Formula; Space group; Theory; Result
Ag2GaCrO4; P-3m1; r²SCAN+U; mean atomic volume 12 Å³ per atom
C6H28As4N2O20Zn4; P-1; r²SCAN+rVV10; "N 2p orbital occupancy per atom 3.0; occupied N 2p band centre relative to the VBM -6.53 eV; H 1s orbital occupancy per atom 0.5; occupied H 1s band centre relative to the VBM -5.60 eV; Zn 3d orbital occupancy per atom 9.9; occupied Zn 3d band centre relative to the VBM -3.75 eV"
Er2FeSi2; C2/m; r2SCAN; "volume-normalized absorption cross section of a small nanosphere in water (400–700 nm) 16 μm²/μm³; volume-normalized absorption cross section of a small nanosphere in water (700–1350 nm) 5.0 μm²/μm³"
BaSrLaWO6; P-1; r²SCAN+U; "elastic constant C24 0.2 GPa; elastic constant C25 -1.6 GPa; elastic constant C26 7.4 GPa; elastic constant C34 -1.9 GPa; elastic constant C35 -2.0 GPa; elastic constant C36 6.7 GPa"
HfRhPd2; P4/mmm; r2SCAN; "Hf 5d orbital occupancy per atom 2.8; Hf 5d-band center vs. EF (occupied states) -2.95 eV; Rh 4d orbital occupancy per atom 8.4; Rh 4d-band center vs. EF (occupied states) -2.20 eV; Pd 4d orbital occupancy per atom 9.2; Pd 4d-band center vs. EF (occupied states) -3.18 eV"
La2Ir4AuSn3; P-4m2; r2SCAN; ΔEf -0.6 eV/atom
Pd6CuZn3; P21/m; r2SCAN; "Bader volume averaged over Pd sites 16.0 Å3; Bader volume averaged over Cu sites 11.4 Å3; Bader volume averaged over Zn sites 11.0 Å3"
Ta15Nb; Cmmm; r2SCAN; electronic density of states at the Fermi level N(EF) 1.27 per eV per atom
Pd4PtBi2; C2/m; r2SCAN; "orbital-resolved DOS at EF for Pd 4d (eV⁻¹ per Pd atom) 0.28; orbital-resolved DOS at EF for Pt 5d (eV⁻¹ per Pt atom) 0.34; orbital-resolved DOS at EF for Bi 6s (eV⁻¹ per Bi atom) 0.069; orbital-resolved DOS at EF for Bi 6p (eV⁻¹ per Bi atom) 0.39"
HfCrSi; Pnma; r2SCAN; "Vzz(Hf) 2.44 ×10²¹ V/m²; asymmetry parameter of the electric field gradient at Hf 0.71; magnitude of CQ(Hf) 199 MHz; highest ν_NQR(Hf) 40.3 MHz; Vzz(Cr) 1.34 ×10²¹ V/m²; asymmetry parameter of the electric field gradient at Cr 0.66"
Pd5Pt4Al4; I4/m; r2SCAN; "orbital-resolved DOS at EF for Pd 4d (eV⁻¹ per Pd atom) 0.25; orbital-resolved DOS at EF for Pt 5d (eV⁻¹ per Pt atom) 0.33; orbital-resolved DOS at EF for Al 3p (eV⁻¹ per Al atom) 0.28"
La2Zn2SbAsO2; P4mm; r2SCAN; "bandgap pressure coefficient αP -14.2 meV/GPa; calculated bandgap volume deformation potential αV 0.97 eV; calculated direct band gap deformation potential ∂Eg,dir/∂ln V 0.97 eV; bulk modulus (K) 68.4 GPa"